DFT results

When an atomically thin sheet of MgFeClBr$_3$ (in-plane uniaxial ε = +4%, ⊥ shortest lattice translation, other dimensions kept constant) is calculated with DFT-PBEsol, the mean nearest-neighbour distance is 2.555 Å, the thickness between the outermost atoms is 2.956 Å, the shortest Fe–X distance (X in the first shell) is 2.534 Å and the longest Fe bond length in the first coordination shell is 2.621 Å.